Computed values

| crystal | symmetry | case | theory | remark | result | experiment |
|---|---|---|---|---|---|---|
| PTe | #12 | - | r²SCAN+D3(BJ) | doubtful: the cells may differ in a second way, such as a distortion that only some of them made, so their differences needn't come from the stated change | density of electronic states g(E) within roughly 0.4 eV on either side of the Fermi level 0.241 states/eV per atom | - |
| La$_{2}$CuZnSi$_{2}$ (lanthanum copper zinc silicide) | #187 | (11-20)-oriented surface, 4.2 Å thick film | AM05 | - | WF 2.70 eV | - |
| Hf$_{4}$Se$_{5}$Te$_{5}$Zr | #156 | point defect $\mathrm{V_{Hf}}$[0] (site 2 of 4), 45 atoms/cell | DFT (LDA) | - | density of electronic states g(E) within roughly 0.4 eV on either side of the Fermi level 0.256 states/eV per atom | - |
| Pt$_{2}$NiZn intermetallic | #123 | point defect $\mathrm{Mn_{Ni}}$, substitution level 1/8 | DFT (r2SCAN) | doubtful | cell spin magnetic moment 12.75 μ_B | - |
| ordered Sn$_{0.25}$Ge$_{0.125}$Si$_{0.625}$ | #35 | - | DFT (PBEsol) | - | theoretical HOMO-LUMO gap 0.143 eV | - |
| FPRhSr | #129 | point defect $\mathrm{In_{Rh}}$, substitution level 1/8 | MACE-MPA-0 (machine-learned potential) | - | substitution energy E$_{sub}$ 1.99 eV | - |
| Cu$_{2}$CrS$_{4}$ (copper chromium sulfide) | #111 | - | mTASK | doubtful | directionally averaged hole effective mass (harmonic mean) 0.755 m₀ | - |
| C49-titanium disilicide | - | (110)-oriented surface, 10.2 Å thick film | DFT (PBEsol) | - | WF 3.40 eV | TiSi2 (Fddd): work function = 3.95 eV |
| ordered LaP$_{0.2}$Sb$_{0.8}$ | #139 | point defect $\mathrm{V_{Sb}}$[0] (site 2 of 2), 30 atoms/cell | DFT (LDA) | - | density of electronic states g(E) within roughly 0.4 eV on either side of the Fermi level 0.317 states/eV per atom | - |
| HfMoN$_{2}$ (hafnium molybdenum nitride) | #187 | vanadium at the Mo position, x_V = 12.5% | DFT (r2SCAN) | - | density of electronic states g(E) within roughly 0.4 eV on either side of the Fermi level 0.419 states/eV per atom | - |
| La$_{2}$PPt$_{2}$Sb | #156 | point defect $\mathrm{Sb_{P}}$[0], 24 atoms/cell | DFT (r2SCAN) | - | density of electronic states g(E) within roughly 0.4 eV on either side of the Fermi level 0.342 states/eV per atom | - |
| Bi$_{2}$I$_{2}$STe | - | nanosheet | HISS | - | theoretical widest DOS gap near the Fermi level E$_{F}$ 2.190 eV; theoretical HOMO-LUMO gap 2.190 eV | - |
| Ru$_{2}$Ni$_{3}$Cu$_{2}$ intermetallic | #166 | (11-20)-oriented surface, 6.5 Å thick film | r²SCAN+rVV10 | - | WF 4.53 eV | - |
| VCo$_{3}$Ni$_{4}$ intermetallic | #139 | (100)-oriented surface, 8.6 Å thick film | DFT (PBEsol) | doubtful | magnetic moment per atom 0.62 Bohr magnetons per atom | - |
| ClINbSe$_{2}$ | #2 | point defect $\mathrm{V_{Cl}}$[0], 30 atoms/cell | HSE06+D3(BJ) | - | theoretical widest DOS gap near the Fermi level E$_{F}$ 1.283 eV; theoretical HOMO-LUMO gap 1.283 eV; cell spin magnetic moment 1 μ_B; maximum local spin moment 0.813 μ_B | - |
| La$_{2}$ScPt$_{3}$Si$_{4}$ (lanthanum scandium platinum silicide) | #115 | point defect $\mathrm{Sc_{Pt}}$[0] (4-fold site), 30-atom cell, chemical potentials of the pure elements | mBEEF | doubtful: it includes the strain energy of another functional's geometry | defect formation energy 1.68 eV | - |